Calculated properties

Compound & System & Theory & Remark & Result \\
\hline
c-Si & substitutional sulfur impurity, charge +1, spin 1/2, about C3v symmetry, nucleus: Si with 4 Si at 2.35 to 2.37 Å, 3.76 Å from the atom with the most spin, mean of 6 alike & HSE06 & - & ∫(ρ↑ − ρ↓) dV over the atom's Voronoi cell 0.009 electrons; N$_{s}$↑ − N$_{s}$↓ in the atom's PAW sphere 0.001 electrons; PAW-sphere p spin population of the atom 0.001 electrons \\
dissociative electron capture by gaseous IrI(CO)2 to give Ir(CO)2⁻ and atomic iodine & - & PBE0-D3(BJ)//ωB97X-D3(BJ) & not checked against measurements & thermochemical onset at 0 K 0.87 eV \\
Zn in place of one Ni atom 0.7 Å below the Si-terminated NiSi2(111) surface & Zn relaxes off the site & rev-vdW-DF2 & - & height of the zinc atom over the uppermost atoms of the pristine surface 0.95 Å; off-site relaxation distance of zinc 1.67 Å; shortest Zn–Si distance 2.44 Å; Bader charge on Zn 0.20 e; maximum relaxation distance of any host atom 0.13 Å \\
isolated neutral Cr–Zr atom pair & lowest electronic state found, relative to the separated-atom limit & scalar-relativistic ωB97M-V & not checked against measurements & interatomic potential at 0.25 Å 9897.7 eV; interatomic potential at 0.3 Å 6583.5 eV; interatomic potential at 0.35 Å 4391.0 eV; interatomic potential at 0.4 Å 3034.8 eV; interatomic potential at 0.45 Å 2178.7 eV; interatomic potential at 0.5 Å 1598.7 eV \\